DFT results

Within hybrid DFT (HSE06), Mn3Sn2Al [Cmmm, no. 65] (remark: not the ground state; without LO-TO splitting) is found to have a highest zone-center phonon of 222 cm⁻¹. Within RS-DDH, Y2In2AlN5 [R-3m] is found to have a calculated smallest direct gap of 2.572 eV. La2ZnGa [P4/mmm] was studied in PET-OMat-S (machine-learned potential), where its lowest optical phonon at the zone centre (negative if imaginary) equals 73.21 cm⁻¹. In5Al3Sb8 [R3m, no. 160] was studied in HSEsol+SOC, where its calculated smallest direct gap equals 0.656 eV.